At the DFT-LDA level, Mo2S2SeTe (P3m1, trigonal) (-3% equibiaxial strain in (0001), other strain components zero) shows a theoretical band-gap energy of 0.54 eV.
According to SevenNet-l3i5 (machine-learned potential), Ag4AlGa3Se8 (C2, monoclinic) has a frequency of the lowest Γ-point optical mode (negative values denote imaginary frequencies) of 32.39 cm^-1.
According to r²SCAN, Mo2As3 (C2/m, monoclinic) ((001)-plane biaxial strain: -1.6%) has a volume per atom of 17.0 Å3/atom.
At the HSE level, ZrTi3Pt4In2Sb2 (C2, monoclinic) (constrained to the ZrTi3Ni4In2Sb2 lattice) (remark: doubtful) shows a CBM effective mass of 1.13 m0.
At the r²SCAN level, CrIr3Rh2 (Amm2, orthorhombic) shows a nearest-neighbor distance averaged over all atoms of 2.638 Å, a unit-cell parameter a of 4.305 Å, a lattice parameter b of 2.708 Å, a c-axis lattice parameter of 14.03 Å and a mean distance between the rhodium site and the 12 closest atoms of 2.686 Å.
At the SevenNet-l3i5 (machine-learned potential) level, Nb2Ti3Cu4 (P-3m1, trigonal) (constrained to the Nb2Ti3Mo4 lattice) shows a bulk modulus B0 of 86 GPa.
According to MACE-MPA-0 (machine-learned potential), SnHg3Se4 (I-42m, tetragonal) (uniaxial [100] strain of +1%) has a volume per atom of 33.3 Å3/atom.
At the DFT-LDA level, D1a WNi4 (uniaxial [110] strain of +2.4%) shows a theoretical band-gap energy of 0.00 eV.
According to PET-OMat-S (machine-learned potential), Pb3CdSeTe3 (Cm, monoclinic) (+3% equibiaxial strain in (001), other strain components zero) has a strain energy of 17.17 meV/atom and an avg. in-plane stress (+ = tension) of 2.508 GPa.
At the r²SCAN level, Nb5Cu (P4/mmm, tetragonal) shows a volume per atom of 17.0 Å3/atom.
At the HSE level, Hg3Zn3Se4Te2 (Cm) (-0.8% biaxial strain in the (100) plane) shows a unit-cell parameter a of 16.00 Å, a lattice parameter b of 4.269 Å, a c-axis lattice parameter of 10.19 Å, a density ρ of 6.776 g/cm^3, a nearest-neighbor distance averaged over all atoms of 2.555 Å and a smallest first-neighbour distance of tellurium of 2.615 Å.
At the rev-vdW-DF2 level, HCl3 (P21/m) shows a median energy of optical transitions of 9.674 eV.
At the HSE03 level, bcc Sn (Im-3m, cubic) shows a near-Fermi-level density of states (DOS, window half-width ≈ 0.2 eV) of 0.532 states/eV per atom and a ⟨vF⟩ of 16.29 10⁵ m/s.
According to BEEF-vdW, Hf3Co2NiSi3 (P3m1, trigonal) has a heat of formation of -0.39 eV per atom.
According to EAM (force field), CuCoPtPd (Pmmm) has a frequency of the lowest Γ-point optical mode (negative values denote imaginary frequencies) of 122.4 cm^-1.
At the MS2 level, Ba2HfNbO6 (Fm-3m, cubic) ((111)-plane biaxial strain: +3%) shows a near-Fermi-level density of states (DOS, window half-width ≈ 0.2 eV) of 0.251 states/eV per atom.
According to SevenNet-0 (machine-learned potential), GeIrF6 (P3, trigonal) (remark: doubtful: the cells may differ in a second way, such as a distortion that only some of them made, so their differences needn't come from the stated change) has a ΔE relative to the R-3 configuration of 2.046 meV/atom.
At the SevenNet-0 (machine-learned potential) level, PdNi7Ge4 (P-3m1, trigonal) shows a frequency of the lowest Γ-point optical mode (negative values denote imaginary frequencies) of 36.60 cm^-1.
At the GGA-PBEsol level, Tl2CdPbS4 (P4/nbm, tetragonal) shows a heat of formation of -0.29 eV per atom.
According to r²SCAN, W5Mo4 (I4/mmm) (+3% uniaxial strain along [110]) has a volume per atom of 16.1 Å3/atom.
At the PBEsol+DMFT level, KCuPS4 (I-4, tetragonal) shows a largest lasting magnetic moment of any d shell in the paramagnetic regime of 0.145 μB and a largest equal-time local magnetic moment of any d shell of 0.498 μB.
At the PET-OMat-S (machine-learned potential) level, Hf2MnCo3 (R-3m, rhombohedral) shows a heat of formation of -0.37 eV per atom.
At the HSE06+D3 level, In4Ga2Se5S (P3m1) (-1.2% uniaxial strain along [1-100]) (remark: doubtful: the cell may not be fully relaxed) shows a CBM effective mass of 0.16 m0.
According to GGA-PBEsol, BaMg2GaO4F (I4/mcm) has a CBM effective mass of 0.33 m0.